DFT results

According to PBEsol, an AgZn$_{4}$(1 1 0) slab (C2/m, No. 12) (thickness t = 10.5 Å) has a work function of 4.37 eV.

According to WC, Ti$_{2}$Os$_{3}$RuSi$_{2}$ (Pn$\bar{3}$m, No. 224) (remark: doubtful: it includes the strain energy of another functional's geometry) has a ΔE$_{mix}$ vs. Fm$\bar{3}$m TiRu$_{2}$Si and Fm$\bar{3}$m TiOs$_{2}$Si of 1.217 meV/atom.

According to WC, Al$_{5}$PSb$_{3}$As (Cm, No. 8) has a computed bandgap energy of 0.78 eV.

According to HSE06, BaRuO$_{4}$F (C2/m, No. 12) has a highest spin moment of any atom of 0.477 μB.

According to PBEsol, MoNi$_{8}$ (I4/mmm, No. 139) has a formation energy of -0.06 eV/atom.

According to HSE06, a Hf$_{2}$Zr$_{3}$C$_{2}$N$_{3}$(0 0 1) slab (I4/mmm, No. 139) (thickness t = 11.4 Å) has a computed bandgap energy of 0.00 eV.

At the PBEsol+D3(BJ) level, InAl$_{4}$As$_{2}$Sb$_{3}$ (Cm, No. 8) shows a computed widest DOS gap near the Fermi level E$_{F}$ of 0.942 eV and a computed energy gap between occupied and unoccupied states of 0.942 eV.

According to r2SCAN+SOC, a Sc$_{2}$Au$_{4}$ZnGa(10$\bar{1}$0) slab (R$\bar{3}$m, No. 166) (thickness t = 5.3 Å) has a density of states N(E) averaged over approximately E$_{F}$ ± 0.2 eV of 0.545 states/eV per atom.

At the HSE06 level, the neutral Se self-interstitial in Mg$_{2}$Cd$_{4}$S$_{3}$Se$_{3}$ (P3m1, No. 156) (36-atom supercell) shows a maximum host-atom displacement of 1.208 Å.

At the BEEF-vdW level, LaW$_{8}$C$_{9}$ (R3m, No. 160) (small pair separation) shows a density of states N(E) averaged over approximately E$_{F}$ ± 0.4 eV of 0.307 states/eV per atom.

At the rVV10 level, an ultrathin sheet of InSbTe$_{3}$ (Pnma, No. 62) (number of layers: 2) shows an orientationally averaged effective hole mass (harmonic average) of 0.620 m_e.

At the HSE06+D3 level, γ-H4NBr (P4/nmm) shows a theoretical density of 2.418 g/cm3, an average distance from each atom to its closest neighbor of 1.254 Å, a lattice parameter along the a axis of 5.721 Å, a c lattice constant of 4.109 Å and a Br–neighbour distance averaged over the 4 closest atoms of 2.366 Å. When it is measured, a = 4.034 Å (tetragonal CsCl type, below -38 C). When H4NBr (solid, Pm-3m) is measured, the density is 2.43 g/cm³ (printed as specific gravity).

At the HSE06 level, a neutral Sc vacancy (site 2 of 4) in Y2Sc4InN7 (Imm2) (28-atom cell) (remark: doubtful: the moment doesn't fit the electron count, so bands are partly filled on this k-mesh) shows a computed widest DOS gap near the Fermi level E$_{F}$ of 0.759 eV, a computed energy gap between occupied and unoccupied states of 0.000 eV, a net μ$_{spin}$ per cell of 1.25 μB and a highest spin moment of any atom of 0.370 μB.

At the r2SCAN level, a Mg substitutional on Na in NaSeAsS (Cc, No. 9) (1 of 8 replaced) shows a substitutional energy of 0.00 eV.

At the PBEsol+DMFT level, a (101) film of BaCo2Si2 (about 11 Å thick (on the ordered crystal's own axes)) shows a largest lasting magnetic moment of any d shell in the paramagnetic regime of 0.177 μB, a largest unscreened (instantaneous) d-shell local moment of 1.362 μB and a m*/m$_{band}$ of 1.265.

According to r2SCAN+D3(BJ), an Ag$_{2}$SnSTe$_{2}$(1 0 0) slab (Cmc2$_{1}$, No. 36) (thickness t = 6.6 Å) has a surface energy per unit area of 0.26 J m⁻².